Zn diffusion along the Σ13 (31-40)[0001] symmetric tilt grain boundary in hcp Ru was studied in r2SCAN (remark: this method missed its lab check), where its energy penalty for substitutional occupancy by Zn relative to its most stable state there equals 0.00 eV, its E(Zn_Ru + V_Ru pair) − E(most stable Zn state there) equals 1.17 eV and its energy of interstitial or interstitialcy Zn above the most favourable Zn configuration there equals 1.79 eV. N2O(ads) → N2(ads) + O(ads) on Mo(110) at a N(CH3)2 precoverage of 4.5 nm⁻² (1.12 nm² cell) was studied in harmonic transition-state theory on rev-vdW-DF2 (remark: this method missed its lab check on clean surfaces' barriers; an adsorbed state may be short-lived; it may split as it lands; the barrier may be far too high, as the path may not begin at the reactant's lowest pose; the barrier may be far too high, as the top wasn't joined to the reactant; no saddle, as the path falls straight to the products), where its log10 of the forward rate constant in s⁻¹ at 200 °C equals 9.8, its log10 of the forward rate constant in s⁻¹ at 300 °C equals 10.3 and its log10 of the forward rate constant in s⁻¹ at 400 °C equals 10.6. Within CCSD(T) with measured sublimation enthalpies, the Ni(CH2CHCH2)2/H2O2 process for Ni, Ni(CH2CHCH2)2(g) + 12 H2O2(g) → Ni(s) + 6 CO2(g) + 5 H2(g) + 12 H2O(g) is found to have a change in enthalpy on reaction, ΔH, at 298 K of -39.48 eV. Al vacancy close to the Al0.25Ga0.75N(0001)/Al2O3 interface (0.8 Å into the Al0.25Ga0.75N from interface 1, the Ga face, (0001), of Al0.25Ga0.75N against Al2O3, at a site bonded to 3 N + 1 O) was studied in TASK (remark: one site in one model; includes a wider rearrangement of the stack; not converged with the cell's size; the same calculation in HSE06 missed its lab check), where its thermodynamic charge transition level ε(+2/+1) referenced to the Al0.25Ga0.75N valence band maximum equals 1.24 eV and its thermodynamic charge transition level ε(+1/-1) referenced to the Al0.25Ga0.75N valence band maximum equals 1.35 eV. TaCl* dissociation to Ta* + Cl* on Si-precovered (15.7 nm⁻²) Si-terminated TaSi2(10-12) (1.53 nm² cell) was studied in rev-vdW-DF2 (remark: this method puts whole depositions too far uphill; an adsorbed state may be short-lived; the surface itself rearranges; the layer rearranges into a lower form than its reference; the layer has a lower arrangement that the search missed; the layer is metastable), where its energy change of the surface reaction, each species adsorbed on its own equals 0.82 eV. Within harmonic transition-state theory on rev-vdW-DF2, *CHCCHCCHO + *O → *CHCCHCCO + *OH on Rh(100) (remark: this method missed its lab check on barriers) is found to have a log10 of the forward rate constant in s⁻¹ at 200 °C, per site at unit coverages of 0.5, a log10 of the forward rate constant in s⁻¹ at 300 °C, per site at unit coverages of 2.8, a log10 of the forward rate constant in s⁻¹ at 400 °C, per site at unit coverages of 4.4 and a log₁₀(k_−1/s⁻¹), reverse step, per site with θ = 1 for each reacting adsorbate, T = 300 °C of 2.0. Within rev-vdW-DF2, atomic H on Ir(211) pre-covered by 1,1,1,5,5,5-hexafluoropentane-2,4-dionate at 1.6 per nm² (1.82 nm² cell, hfac: hexafluoroacetylacetonate) (remark: this method missed its lab check on clean surfaces) is found to have a formation energy relative to H2(g) of -0.73 eV. The H_i-O_i defect pair in Nb (columbium) in No. 229 (108-site supercell, 2.59 Å apart, sharing 2 host neighbours, H beside 4 Nb, O beside 6 Nb) was studied in r2SCAN (remark: not checked against measurements), where its binding energy (positive for attraction) equals -0.063 eV. Within HSE06 on r2SCAN geometries, an Mo atom inserted into amorphous GeS2 (charge +3, Fermi level at mid-gap, mean over cells' lowest sites) (remark: not checked against measurements; a learned potential made the glass; the guest binds to a flaw of the glass in some cells; this method may prefer other sites) is found to have a solution energy (atomic Mo reference) of -2.94 eV. Within PBEsol, a single Ga adatom on clean AlN(10-10) (remark: the same calculation in r2SCAN+rVV10 missed its lab check on barriers) is found to have a hopping barrier along the easiest diffusion direction of 0.110 eV. Within PBEsol on r2SCAN geometries, substitutional Y on the Cu site in amorphous Cu50Ta50 (mean over sites) (remark: not checked against measurements; a learned potential made the glass; only 1 site gave a value; sites were chosen for an easy hop of the host's atom) is found to have an Em (hop into adjacent Cu vacancy) of 0.42 eV. Within HSE06 on r2SCAN geometries, an In atom (bonded to 5 O; to 6 O without the defect; 2.64 Å from the defect) at an O vacancy (charge 0; the missing O was bonded to 2 In and 1 Ga; nearest metals Ga at 1.6 Å, In at 1.9 Å, In at 2.6 Å, Ga at 3.1 Å and In at 3.6 Å) in amorphous ternary oxide containing indium and gallium in a mole ratio of 2 to 1 (remark: such values missed their lab check, which had only other elements; a learned potential made the glass) is found to have a ¹¹⁵In NMR quadrupolar coupling parameter C_Q of 254 MHz. Cr on Si's site in Si2N2O in Cmc21 (charge +1, spin 1/2, about C1 symmetry, nucleus: Si with 1 O at 1.61 Å and 3 N at 1.71 to 1.77 Å, 3.02 Å from the atom with the most spin) was studied in r2SCAN on HSE06 geometries (remark: the isotropic part lacks core polarization), where its Si-29 contact hyperfine constant equals -31.7 MHz and its anisotropic ²⁹Si hyperfine constant b (A∥ = a + 2b) equals -2.42 MHz. Within ωB97M-V//ωB97X-D3(BJ), the gas-phase dissociative ionization e⁻ + RhCp(CO)(thf) → Rh(CO)(thf) + Cp⁺ + 2 e⁻ (thf: tetrahydrofuran) (remark: not checked against measurements) is found to have a 0 K thermochemical threshold energy of 11.17 eV. Within PBEsol, polar orthorhombic (Pca21) HfO2 with Gd on 12.5% of the cation sites and compensating vacancies on 3.12% of the O sites ((001) film at +2% biaxial strain, one quasi-random Hf28Gd4O62 cell, uniform polarization reversal with the polar and spacer layers swapping roles) (remark: not checked against measurements) is found to have a polarisation switching barrier of 39.2 meV per formula unit, a ΔE(reversed − initial), same dopant site occupancy of 30.1 meV per formula unit and a Ps = ΔP/2 along the c axis of 34.1 μC/cm2. Within r2SCAN+rVV10, rutile-phase TiO2 doped substitutionally with 1 La in place of Ti and interstitially with 1 Li per 16 formula units (lowest arrangement found, stress-free, space group P1, the ideal rutile cell's axes a ≤ b) (remark: this method missed its lab check; the rutile cell is partly reconstructed; the rutile cell can't hold a distortion that may lower it; undoped rutile TiO2 comes out much too soft) is found to have an ω_soft (E ∥ a) of 53 cm⁻¹, a b-axis soft-mode frequency of 157 cm⁻¹, a soft-mode frequency ωs in the c direction of 53 cm⁻¹, a soft-mode dielectric strength normalised to the sum over all polar phonons (E ∥ a) of 0.28, a relative weight of the soft mode in the phonon part of the permittivity (E ∥ b) of 0.13 and a relative contribution of the soft mode to the lattice dielectric constant along c of 0.17. Within HSE06, a Ga atom (bonded to 4 N at 1.92 to 1.95 Å; 2.2 Å from the defect's centre; 6.0 Å into the Al0.25Ga0.75N from the interface at the metal face (0001) of Al0.25Ga0.75N) at interstitial H (charge +1; 3.9 Å into the Al0.25Ga0.75N from the interface at the metal face (0001) of Al0.25Ga0.75N) in a stack of Si3N4 on the polar faces of Al0.25Ga0.75N (remark: one small model of the interface) is found to have a net charge on Ga from ground-state IAO population analysis of 0.87 e. Within r2SCAN ΔSCF on r2SCAN+rVV10 geometries, a C atom (in a molecule with no bond to the surface; bonded to 3 H and C; one of 4 alike) of intact adsorbed Hf(NEtMe)4 on low-cristobalite SiO2 (101) facet carrying trimethylsilyloxy groups at 2.4/nm² and OH at 2.4/nm² (coverage 0.61 per nm²) (remark: its lab check passed, but had no case like this; one of several forms of this termination) is found to have a C 1s core ionization energy (relative to the vacuum level of the surface with no adsorbate, calibrated using one experimental peak) of 289.31 eV. A substitutional silver impurity at the tin site (Ag_Sn) in rutile tin(IV) oxide (net spin 1 μB at charge 0 and 2 μB at charge -1) was studied in r2SCAN (remark: such values missed their lab check), where its relaxation energy in charge state 0, from the equilibrium geometry of charge state -1 equals 0.66 eV, its electron–phonon coupling strength (Huang–Rhys factor) in charge state 0, from the geometry of charge state -1 equals 12, its energy of the effective phonon mode at charge 0, 1D configuration coordinate for the 0/-1 transition equals 43 meV, its relaxation energy in charge state -1, from the equilibrium geometry of charge state 0 equals 0.77 eV, its electron–phonon coupling strength (Huang–Rhys factor) in charge state -1, from the geometry of charge state 0 equals 14 and its energy of the effective phonon mode at charge -1, 1D configuration coordinate for the 0/-1 transition equals 45 meV. the gas-phase reaction B(CH3)3 + SiH3N(CH3)2 → B(CH3)2(N(CH3)2) + SiH3CH3 was studied in CCSD(T)//ωB97X-D3(BJ) (remark: not checked against measurements), where its activation enthalpy at 298 K relative to the separated reactants on the singlet surface equals 82.0 kJ mol⁻¹. Within r2SCAN, an O atom (bonded to 3 Ga; 2.69 Å from the defect) at an O vacancy holding one H (charge +1; as H on metal; the missing O was bonded to 2 Ga and 1 Zn; nearest metals Ga at 1.8 Å, Ga at 2.2 Å, Zn at 2.4 Å, Ga at 2.9 Å and Ga at 3.1 Å) in amorphous ternary oxide containing gallium and zinc in a mole ratio of 5 to 1 (remark: not checked against measurements; a learned potential made the glass; without the cell's charged background, about 0.2 eV higher per unit of positive charge; with the core hole its sign may differ) is found to have an O 1s BE shift (initial state only) vs. mean O BE of the defect-free film of 0.29 eV and a defect-induced initial-state shift in the O 1s binding energy of the same atom of -0.03 eV. An interstitial fluorine atom neighboring the gallium vacancy (F_i–V_Ga) in GaN (gallium mononitride) (net spin 2 μB at charge 0 and 1 μB at charge -1) was studied in DD-r2SCAN (remark: the same atoms are lower as another defect; the spin is unsure; such values missed their lab check), where its emission FWHM at 0 K for electron capture in charge state 0 equals 0.39 eV. Within r2SCAN+rVV10, the reaction O-H* + Hf(NEtMe)4 → O-Hf(NEtMe)3* + HNEtMe (first ligand exchange) on hydroxylated m-HfO2(-111) (2.3 terminal OH, 2.3 bridging OH and 2.3 H2O nm⁻²) (1.31 nm² cell) (remark: not checked against measurements) is found to have a reaction energy ΔE at the best site sampled, with reactants and products at infinite separation of -2.51 eV and a reaction energy from isolated reactants to adsorbed products (before desorption) of -1.70 eV. Within r2SCAN ΔSCF on r2SCAN+rVV10 geometries, a C atom (in C4H13N2Si; bonded to 3 H and N; one of 4 alike) of the adsorbed product of the step O-H* + SiH(NMe2)3 → O-SiH(NMe2)2* + HNMe2 on hydroxylated (0001) slab of wurtzite ZnO (bridging OH: 5.6 nm⁻²) (coverage 0.92 per nm²) (remark: its lab check passed, but had no case like this; the slab has an unscreened polarization field; the slab's own field lowers the top's lines by roughly 0.2 eV against the substrate's; the product may have lower forms) is found to have a C 1s core ionization energy (relative to the vacuum level of the surface with no adsorbate, calibrated using one experimental peak) of 289.50 eV. Within PBEsol on HSE06 geometries, a substitutional iridium impurity at the gallium site (Ir_Ga) in GaAs (gallium monoarsenide) (charge +1, spin 1/2, about C3v symmetry, nucleus: Ga with 4 As at 2.45 to 2.46 Å, 7.97 Å from the atom with the most spin, mean of 3 alike) (remark: sensitive to the k-mesh) is found to have a spin density integrated over the atom's Voronoi cell of 0.006 electrons. the gas-phase dissociative electron attachment e⁻ + GeH3(OSiMe3) → GeH3⁻ + OSiMe3 was studied in CCSD(T)//ωB97X-D3(BJ) (remark: not checked against measurements), where its 0 K thermochemical threshold energy equals 2.93 eV. Within PBE0-D3(BJ)/SMD//B3LYP-D4 with no outer waters, the aqueous equilibrium [Rh(H2O)6]³⁺ + SO4²⁻ ⇌ [Rh(SO4)(H2O)5]⁺ + H2O (ligand, in any protonation state: sulfate) (remark: the same calculation in ωB97M-V/SMD missed its lab check; the method's mean absolute error on like measurements is 10.0 log units) is found to have a log K for binding at 25 °C of 21.9. The etch step (*N)2(*NH)SiH + HCl(g) → (*N)2(*NH)SiCl + H2(g) (HCl replacing H) on β-Si3N4(0001) slab capped with 6.0 NH2/nm² and 6.0 NH/nm² (1.50 nm² cell) was studied in transition-state theory on HSE06-D3(BJ)//r2SCAN+rVV10 with a ωB97M-V cluster correction (remark: r2SCAN+rVV10 missed its lab check on barriers; a higher saddle may lie on the way), where its log₁₀ of the barrier-crossing rate (s⁻¹ per free site) from the gas phase at 250 °C and 1 Torr equals -6.7 and its log₁₀ of the barrier-crossing rate (s⁻¹ per free site) from the gas phase at 600 °C and 1 Torr equals -2.7. a free-standing (100) slab of antipolar orthorhombic (Pbca) Hf0.5Zr0.5O2 with 6 cation layers (indexed on a 10.0 × 5.2 × 5.1 Å cell, Hf and Zr in alternate planes, with 1 HF taken up on each face per 27 Å² cell) was studied in HSE06 on r2SCAN+rVV10 geometries (remark: this method missed its lab check; sensitive to the arrangement of H; the k-mesh can miss a band edge), where its ionization energy from the bulk VBM averaged over both surfaces equals 9.05 eV. Within HSE06 on r2SCAN geometries, a Zn atom (bonded to 4 O; 3.41 Å from the defect) at interstitial H (charge +1; as a hydroxyl; nearest metals Zn at 2.5 Å, Zn at 2.6 Å, Ga at 3.3 Å, Zn at 3.4 Å and In at 3.4 Å) in amorphous InGaZnO4 of low density (5.24 g/cm³) (remark: such values missed their lab check; a learned potential made the glass; includes a lasting rearrangement of the glass) is found to have an electric quadrupole interaction constant C_Q(⁶⁷Zn) of 29.5 MHz. A Cl atom (bonded to 3 La of the surface) of reacted SiMe3Cl (split into C3H9Si (on O) and Cl (on La)) on clean hexagonal La2O3(0001) (coverage 0.83 per nm²) was studied in r2SCAN+rVV10 (remark: other products may be lower), where its shortest Cl–La bond length to the surface equals 2.97 Å, its Cl-La bond length to surface (max) equals 3.43 Å and its height along the surface normal, measured from the adsorbate-free slab's topmost heavy atom equals 1.6 Å. Within PBE0-D3(BJ)//ωB97X-D3(BJ), the gas-phase dissociative ionization e⁻ + TiCl2(NMe2)2 → TiCl2(NMe2) + NMe2⁺ (rearranged) + 2 e⁻ (remark: not checked against measurements) is found to have a 0 K thermochemical threshold energy of 8.92 eV.